Calculated properties

[r2SCAN+rVV10] grumiplucite (HgBi2S4): Pugh's ratio B/G = 2.47, vl = 2.83 km s⁻¹, shear-wave speed cs = 1.45 km s⁻¹, vm = 1.63 km s⁻¹, T_Debye = 165 K, κ_min = 0.37 W/m·K
[r²SCAN] IrRhY (Imma) (remark: metallic, and in good metals electrons carry most of the heat): Pugh's ratio B/G = 2.40, vl = 4.97 km s⁻¹, shear-wave speed cs = 2.57 km s⁻¹, vm = 2.88 km s⁻¹, T_Debye = 329 K, κ_min = 0.83 W/m·K
[r2SCAN+rVV10] Ti2ZrTe6 (P-31m) (remark: metallic, and in good metals electrons carry most of the heat): Pugh's ratio B/G = 1.52, vl = 3.03 km s⁻¹, shear-wave speed cs = 1.79 km s⁻¹, vm = 1.99 km s⁻¹, T_Debye = 194 K, κ_min = 0.39 W/m·K
[r²SCAN] Y6AsP3Se2 (C2/m) (remark: metallic, and in good metals electrons carry most of the heat): Pugh's ratio B/G = 1.46, vl = 5.74 km s⁻¹, shear-wave speed cs = 3.43 km s⁻¹, vm = 3.80 km s⁻¹, T_Debye = 395 K, κ_min = 0.85 W/m·K
[r²SCAN] lisiguangite (PtCuBiS3): Pugh's ratio B/G = 2.68, vl = 3.73 km s⁻¹, shear-wave speed cs = 1.86 km s⁻¹, vm = 2.09 km s⁻¹, T_Debye = 228 K, κ_min = 0.56 W/m·K
[r²SCAN] δ-HgTi3 (remark: metallic, and in good metals electrons carry most of the heat): Pugh's ratio B/G = 2.79, vl = 4.62 km s⁻¹, shear-wave speed cs = 2.28 km s⁻¹, vm = 2.56 km s⁻¹, T_Debye = 290 K, κ_min = 0.74 W/m·K
[r²SCAN] HfVRh6 (P4/mmm) (remark: metallic, and in good metals electrons carry most of the heat): Pugh's ratio B/G = 1.80, vl = 6.03 km s⁻¹, shear-wave speed cs = 3.41 km s⁻¹, vm = 3.79 km s⁻¹, T_Debye = 466 K, κ_min = 1.2 W/m·K
[r²SCAN] Sc4Rh5Al (P4/mmm) (remark: metallic, and in good metals electrons carry most of the heat): Pugh's ratio B/G = 2.28, vl = 5.81 km s⁻¹, shear-wave speed cs = 3.06 km s⁻¹, vm = 3.42 km s⁻¹, T_Debye = 405 K, κ_min = 1.1 W/m·K